Simulation summary

SrNi2Sn (R-3m) by r2SCAN → mean Bader atomic volume of strontium 20.9 Å3, mean Bader atomic volume of nickel 18.9 Å3, mean Bader atomic volume of tin 27.4 Å3
LaRhPtIn2 (P4/nmm) by r2SCAN → mean Bader atomic volume of lanthanum 23.2 Å3, mean Bader atomic volume of rhodium 22.1 Å3, mean Bader atomic volume of platinum 28.3 Å3, mean Bader atomic volume of indium 19.3 Å3
In3IrSn (C2/m, no. 12) by r2SCAN → mean Bader atomic volume of iridium 24.5 Å3, mean Bader atomic volume of indium 23.6 Å3, mean Bader atomic volume of tin 25.2 Å3
C12H16O2 (P21/c, no. 14) by r2SCAN+rVV10 → mean Bader atomic volume of carbon 7.7 Å3, mean Bader atomic volume of hydrogen 6.4 Å3, mean Bader atomic volume of oxygen 18.0 Å3
As3Ni2Sb (Pm, no. 6) by r2SCAN → mean Bader atomic volume of nickel 12.2 Å3, mean Bader atomic volume of antimony 21.8 Å3, mean Bader atomic volume of arsenic 19.5 Å3
triiron aluminide (I4/mmm, no. 139) by r2SCAN → mean Bader atomic volume of iron 13.7 Å3, mean Bader atomic volume of aluminum 7.5 Å3
HfPTa (Pnma, no. 62) by r2SCAN → mean Bader atomic volume of hafnium 14.3 Å3, mean Bader atomic volume of tantalum 16.7 Å3, mean Bader atomic volume of phosphorus 18.8 Å3
TlGaI4 (P21/c) by r2SCAN+rVV10 → mean Bader atomic volume of thallium 33.0 Å3, mean Bader atomic volume of gallium 14.9 Å3, mean Bader atomic volume of iodine 48.7 Å3
Ba2AgBi3 (Pmm2) by r2SCAN+rVV10 → mean Bader atomic volume of barium 30.9 Å3, mean Bader atomic volume of silver 30.3 Å3, mean Bader atomic volume of bismuth 42.5 Å3
Au4In5Sr (C2/m, no. 12) by r2SCAN → mean Bader atomic volume of strontium 20.0 Å3, mean Bader atomic volume of gold 29.0 Å3, mean Bader atomic volume of indium 23.0 Å3
BaBiIn3 (I4mm, no. 107) by r2SCAN+rVV10 → mean Bader atomic volume of barium 31.2 Å3, mean Bader atomic volume of indium 30.2 Å3, mean Bader atomic volume of bismuth 40.1 Å3
A15 Nb3Pb (Pm-3n, no. 223) by r2SCAN → mean Bader atomic volume of niobium 17.7 Å3, mean Bader atomic volume of lead 23.4 Å3
Pt4RhTi (C2/m, no. 12) by r2SCAN → mean Bader atomic volume of titanium 8.8 Å3, mean Bader atomic volume of rhodium 14.2 Å3, mean Bader atomic volume of platinum 16.6 Å3
CoF6GaNa (P-31c, no. 163) by r2SCAN+U → mean Bader atomic volume of sodium 8.3 Å3, mean Bader atomic volume of cobalt 9.4 Å3, mean Bader atomic volume of gallium 6.5 Å3, mean Bader atomic volume of fluorine 14.7 Å3
Br2HSc (P63/mmc, no. 194) by r2SCAN+rVV10 → mean Bader atomic volume of scandium 9.9 Å3, mean Bader atomic volume of hydrogen 6.6 Å3, mean Bader atomic volume of bromine 30.3 Å3
AgInLa (Imm2, no. 44) by r2SCAN → mean Bader atomic volume of lanthanum 24.6 Å3, mean Bader atomic volume of silver 26.6 Å3, mean Bader atomic volume of indium 28.2 Å3
Ru3S8 (R-3, no. 148) by r2SCAN → mean Bader atomic volume of ruthenium 13.7 Å3, mean Bader atomic volume of sulfur 17.7 Å3
HO3PTl (P21/c, no. 14) by r2SCAN → mean Bader atomic volume of thallium 31.1 Å3, mean Bader atomic volume of hydrogen 1.3 Å3, mean Bader atomic volume of phosphorus 5.6 Å3, mean Bader atomic volume of oxygen 17.5 Å3
O11Sm2Te4 (C2/c, no. 15) by r2SCAN → mean Bader atomic volume of samarium 14.7 Å3, mean Bader atomic volume of tellurium 17.9 Å3, mean Bader atomic volume of oxygen 14.2 Å3
C2La2N4O (C2/c, no. 15) by r2SCAN → mean Bader atomic volume of lanthanum 18.6 Å3, mean Bader atomic volume of carbon 5.9 Å3, mean Bader atomic volume of oxygen 13.2 Å3, mean Bader atomic volume of nitrogen 15.8 Å3
Zn(NH3)CO3 (Pna21, no. 33) by r2SCAN+rVV10 → mean Bader atomic volume of zinc 11.3 Å3, mean Bader atomic volume of carbon 3.3 Å3, mean Bader atomic volume of oxygen 15.9 Å3, mean Bader atomic volume of nitrogen 16.8 Å3, mean Bader atomic volume of hydrogen 3.3 Å3
SbSiZr (P4/nmm, no. 129) by r2SCAN → mean Bader atomic volume of zirconium 14.6 Å3, mean Bader atomic volume of silicon 19.8 Å3, mean Bader atomic volume of antimony 26.8 Å3
Ca3AuO (Pm-3m) by r2SCAN → mean Bader atomic volume of calcium 14.4 Å3, mean Bader atomic volume of gold 47.9 Å3, mean Bader atomic volume of oxygen 15.6 Å3
Fe2SnBr8 (C2/m) by r2SCAN+U+rVV10 → mean Bader atomic volume of iron 12.5 Å3, mean Bader atomic volume of tin 23.1 Å3, mean Bader atomic volume of bromine 38.9 Å3
PaRb3S6U2 (C2/m, no. 12) by r2SCAN+rVV10 → mean Bader atomic volume of rubidium 27.1 Å3, mean Bader atomic volume of protactinium 21.2 Å3, mean Bader atomic volume of uranium 21.8 Å3, mean Bader atomic volume of sulfur 30.9 Å3
W2B3 (Imm2) by r2SCAN → mean Bader atomic volume of tungsten 12.4 Å3, mean Bader atomic volume of boron 7.9 Å3
Y2Au2Si3 (Cmcm) by r2SCAN → mean Bader atomic volume of yttrium 15.5 Å3, mean Bader atomic volume of gold 22.5 Å3, mean Bader atomic volume of silicon 19.1 Å3
Ge4Ir2Y3 (C2/m, no. 12) by r2SCAN → mean Bader atomic volume of yttrium 15.6 Å3, mean Bader atomic volume of iridium 23.0 Å3, mean Bader atomic volume of germanium 21.3 Å3
Co13Ni3 (Amm2, no. 38) by r2SCAN → mean Bader atomic volume of cobalt 10.6 Å3, mean Bader atomic volume of nickel 10.8 Å3
lanthanum gallate (P4/mbm, no. 127) by r2SCAN → mean Bader atomic volume of lanthanum 17.4 Å3, mean Bader atomic volume of gallium 6.5 Å3, mean Bader atomic volume of oxygen 11.6 Å3
ZrNi2Si2 (I4/mmm) by r2SCAN → mean Bader atomic volume of zirconium 13.7 Å3, mean Bader atomic volume of nickel 12.9 Å3, mean Bader atomic volume of silicon 14.2 Å3
La4O4Se4Ti (C2/m, no. 12) by r2SCAN → mean Bader atomic volume of lanthanum 19.9 Å3, mean Bader atomic volume of titanium 8.9 Å3, mean Bader atomic volume of oxygen 12.9 Å3, mean Bader atomic volume of selenium 36.3 Å3